DFT results

orthorhombic B₃TaTi (Cmcm)
functional: GGA-PBEsol
wavenumber of the lowest-lying optical phonon at the Brillouin zone centre (negative if imaginary): 146.6 cm⁻¹